DFT results

Task: estimate the ωB97M-V//ωB97X-D3(BJ) result for the gas-phase dissociation CH2FCF3⁻ (much stretched) → CF3CH2 + F⁻ (parent molecule: 1,1,1,2-tetrafluoroethane) (remark: not checked against measurements; the ion is at best metastable).
Answer: dissociation energy at 0 K 0.81 eV